We ran PET-OMat-S (machine-learned potential) on a W_Cr center (8-fold site) in Mo4Cr3 intermetallic (I4/mmm) (1 in 15) and found that its substitutional energy is 0.03 eV.
We ran r2SCAN+D3(BJ) on a sheet of TiSe2 (P-3c1) (1 layer) and found that its IP is 5.52 eV.